Simulation summary

At the DFT-r2SCAN level, CeNiP2 (space group I-4m2) shows a states at the Fermi level of 0.51 per eV per atom.
At the DFT-r2SCAN level, ZnCr4Se8 (space group F-43m) shows a states at the Fermi level of 0.14 per eV per atom.
According to DFT-r2SCAN, W12SiB6 (space group Im-3) has a states at the Fermi level of 0.46 per eV per atom.
At the r²SCAN+rVV10 level, Y4Sb2AsTe (space group P2/m) shows a states at the Fermi level of 0.23 per eV per atom.
According to DFT-r2SCAN, CaZn2Ga3 (space group Immm) has a states at the Fermi level of 0.34 per eV per atom.
At the r²SCAN+rVV10 level, InSnSb (space group R3m) shows a states at the Fermi level of 0.40 per eV per atom.
At the DFT-r2SCAN level, Ca2Ag (space group C2/m) shows a states at the Fermi level of 0.71 per eV per atom.
At the DFT-r2SCAN level, FePt2 (space group P-62m) shows a states at the Fermi level of 0.55 per eV per atom.
According to DFT-r2SCAN, Ti5Sn3Se (space group P63/mcm) has a states at the Fermi level of 0.55 per eV per atom.
According to DFT-r2SCAN, Ni6RhGa (space group C2/m) has a states at the Fermi level of 1.03 per eV per atom.
At the r²SCAN+rVV10 level, Sr5Sn2Bi6 (space group Pbam) shows a states at the Fermi level of 0.037 per eV per atom.
At the DFT-r2SCAN level, NiZr2Se4 (space group C2/m) shows a states at the Fermi level of 0.27 per eV per atom.
At the r²SCAN+U level, TiNb2O6 (space group C2) shows a states at the Fermi level of 0.23 per eV per atom.
According to DFT-r2SCAN, Hf4AuGa3 (space group Pmm2) has a states at the Fermi level of 0.65 per eV per atom.
According to DFT-r2SCAN, TaCu2Zn (space group P4mm) has a states at the Fermi level of 0.49 per eV per atom.
According to DFT-r2SCAN, Mo6Ni3IrN2 (space group P21) has a states at the Fermi level of 0.62 per eV per atom.